Simulation summary

r²SCAN predicts that HfNiRhPd in Pmmm has a density of states at the Fermi level of 0.59 per eV per atom.

r²SCAN predicts that rhombohedral Sc2PSe in R-3m has a stiffness coefficient c11 of 178 GPa, a stiffness coefficient c12 of 47.0 GPa, a stiffness coefficient c13 of 58.3 GPa, a stiffness coefficient c33 of 162 GPa, a stiffness coefficient c44 of 75.5 GPa and a stiffness coefficient c14 of 17.9 GPa.

r²SCAN gives Ag5Au2In in Pbam a theoretical band-gap energy (incl. SOC) of 0.00 eV.

r²SCAN gives Ti3CoZn2 in P4/mmm a product of resistivity and electron mean free path along the least favourable axis of 30.8 ×10⁻¹⁶ Ω m² and a spin polarisation of the current of 35 %.

r²SCAN+rVV10 gives orthorhombic (NH4)2Se2 in Amm2 a ΔE_hull of 0.0 meV/atom, an E_coh per atom of 3.11 eV/atom and a mass per unit volume of 2.19 g/cm³.

HSE06 predicts that monoclinic Zn2NiSeO6 in C2/c has a maximum magnitude of the atomic-sphere moment μ(Ni) of 1.70 μ_B.

r²SCAN shifted to the HSE06 gap predicts that Rb2W2O7 in P21/c has a refractive index in the long-wavelength limit of 1.99, an electronic contribution to the dielectric constant of 3.95, an index of refraction n for 589 nm light of 2.04, a zero-frequency electronic birefringence Δn(0) of 0.073, a birefringence at 589 nm of 0.087 and an Abbe number (ν_d) of 26.

r²SCAN+rVV10 predicts that Li2MgGeBr6 in R3 has an energy separation ΔE to the next valence band of 0.67 eV.

r²SCAN+rVV10 predicts that C20H16N2O in P-1 has a formation energy of -0.1 eV/atom.

r²SCAN gives hexagonal BaCu2In in P63/mmc an absorptive part of the interband relative permittivity at 0.5 eV of 37, an absorptive part of the interband relative permittivity at 0.75 eV of 23, an absorptive part of the interband relative permittivity at 1 eV of 24, an absorptive part of the interband relative permittivity at 1.25 eV of 15, an absorptive part of the interband relative permittivity at 1.5 eV of 12 and an absorptive part of the interband relative permittivity at 2 eV of 10.

r²SCAN predicts that monoclinic RbCrO3Cl (rubidium chlorochromate) in P21/c has a band gap pressure coefficient of -34.4 meV/GPa, a theoretical band-gap deformation potential dE_g/d ln V of 0.52 eV, a theoretical logarithmic volume derivative of the minimum direct bandgap of 0.56 eV and a B of 15.0 GPa.

HSE06 gives triclinic C8H11Cl2O2PPd in P-1 a theoretical E_gap of 3.8 eV.